Computed values

| Crystal | System | Theory | Remark | Et − EV (+2/+1, m-HfO₂) [eV] |
|---|---|---|---|---|
| V_O + 2 F near the m-HfO₂(001)/a-SiO₂ interface | 0.6 Å into the a-SiO₂ from interface 1 | r2SCAN | one site in one model; a metastable level in HSE06; involves a charge at which the stack's own anions bond to each other; the same calculation in HSE06 missed its lab check | 0.20 |